PbFeF5 (C2/c, No. 15) | r2SCAN+U | m*_DOS (electrons): 24 m₀ | effective density of states for electrons at T = 300 K: 2.9e+21 cm^-3 | gap to the next-higher conduction band in the same spin channel: 0.13 eV | hole effective mass mp*: 1.5 m₀ | effective hole mass for density of states calculations: 2.2 m₀ | Nv at 300 K: 8.3e+19 cm^-3
CaZn3O4 (Amm2, No. 38) | r²SCAN | m*_DOS (electrons): 0.26 m₀ | effective density of states for electrons at T = 300 K: 3.3e+18 cm^-3 | ΔE to next CB: 3.82 eV | hole effective mass mp*: 2.3 m₀ | effective hole mass for density of states calculations: 3.7 m₀ | Nv at 300 K: 1.8e+20 cm^-3